DFT results

| Formula | Case | Functional | Result |
|---|---|---|---|
| complex formed between HfI4 and SiCl3 prior to the gas-phase abstraction yielding HfI3 and SiCl3I | total electron spin 1/2 | ωB97X-D3(BJ) | Hf-I distance (bond that the reaction breaks) 2.65 Å; Hf-I Mayer bond order (bond that the reaction breaks) 1.20; Si-I distance (bond that the reaction forms) 3.43 Å; Si-I Mayer bond order (bond that the reaction forms) 0.10 |
| intermediate of the gas-phase protolysis HfI4 + (CH3)2NNH2 → Hf(CH3N(CH3)NH)I3 + HI | multiplicity = 1, with the newly formed Hf-N bond, the pre-existing H-N bond and no other reacting bond | ωB97X-D3(BJ) | Hf-I distance (bond that the reaction breaks) 4.77 Å; Hf-I Mayer bond order (bond that the reaction breaks) 0.03; H-N distance (bond that the reaction breaks) 1.11 Å; H-N Mayer bond order (bond that the reaction breaks) 0.67; Hf-N distance (bond that the reaction forms) 2.18 Å; Hf-N Mayer bond order (bond that the reaction forms) 1.16 |
| prereaction complex for gas-phase formation of Hf(OOH)I3 and HI from HfI4 and H2O2 by protonolysis | calculated as a singlet | ωB97X-D3(BJ) | Hf-I distance (bond that the reaction breaks) 2.70 Å; Hf-I Mayer bond order (bond that the reaction breaks) 1.06; H-O distance (bond that the reaction breaks) 0.98 Å; H-O Mayer bond order (bond that the reaction breaks) 0.92; Hf-O distance (bond that the reaction forms) 2.36 Å; Hf-O Mayer bond order (bond that the reaction forms) 0.34 |
| intermediate in the gas-phase ligand metathesis HfHI3 + BH3 → HfH2I2 + BH2I | singlet state, after bond formation but before bond cleavage | ωB97X-D3(BJ) | Hf-I distance (bond that the reaction breaks) 2.83 Å; Hf-I Mayer bond order (bond that the reaction breaks) 0.66; B-H distance (bond that the reaction breaks) 1.24 Å; B-H Mayer bond order (bond that the reaction breaks) 0.72; Hf-H distance (bond that the reaction forms) 2.15 Å; Hf-H Mayer bond order (bond that the reaction forms) 0.24 |